Computed values

wurtzite GaN [P63mc], interstitial N, charge +2, spin 1/2, about C1 symmetry, nucleus: Ga with 4 N at 1.88 to 2.05 Å, 2.7 Å from the atom with the most spin by r2SCAN on HSE06 geometries (remark: the isotropic part lacks core polarization; in a test radical the isotropic part was over 25% off the all-electron value) => isotropic hyperfine parameter a(⁶⁹Ga) 90.1 MHz, anisotropic part (A∥ − a_iso)/2 of the ⁶⁹Ga hyperfine interaction 20.9 MHz